* wurtzite GaN (P63mc), Cd on Ga's site next to Cd on Ga's site, charge +1, spin 3/2, about C1 symmetry, nucleus: Cd with 4 N at 2.11 to 2.19 Å, part of the defect, 2.14 Å from the atom with the most spin: PBEsol on HSE06 geometries (remark: the isotropic part lacks core polarization) isotropic ¹¹¹Cd hyperfine coupling a 95.8 MHz, axial ¹¹¹Cd hyperfine coupling b (A∥ = a + 2b) 2.47 MHz